{"formula": "Cs3Sb2I9", "sg": "P-3m1", "measured": "band gap = 2.04 eV (2D layered, approximate)", "xc": "BLYP", "calculated E_g [eV]": 1.82}